Computed values

free-standing Hf$_{0.5}$Zr$_{0.5}$O$_{2}$ slab (parent phase: tetragonal P42/nmc, orientation: (100), cation layers: 8), indices in the a, b, c = 3.6, 3.6, 5.2 Å setting, Hf/Zr alternating plane by plane, after adsorption of 1 H$_{2}$O per side per 37 Å² cell / PBEsol on r2SCAN+rVV10 geometries (remark: the same calculation in r2SCAN+rVV10 missed its lab check; it may have no barrier to the lower form; rough, as the bare film leaves this phase; only metastable) / energy change from the bare film (per H2O taken up, negative if favorable) -1.322 eV
slab model of the orthorhombic Pca21 ZrO$_{2}$ (101) surface (free-standing, 8 cation layers), polar axis ∥ c, biaxial strain ε = -1.5%, 1 × (OH⁻ on the +P face, H⁺ on the −P face) added per 36 Å² surface cell / LDA on r2SCAN+rVV10 geometries (remark: not checked against measurements; rough, as the bare film leaves this phase) / energy change from the bare film (per pair of charges put on the faces, taking up H2O, negative if favorable) -3.037 eV
a free-standing (011) film of 8 cation layers cut from polar orthorhombic (Pca21) HfO2, polar axis c, 1×2 cell, with 1 × (O²⁻ added on the positive face and O²⁻ taken off on the negative face) per 74 Å² cell / r2SCAN+rVV10 (remark: not checked against measurements; rough, as the bare film leaves this phase) / energy change from the bare film (per pair of charges put on the faces, negative if favorable) 1.739 eV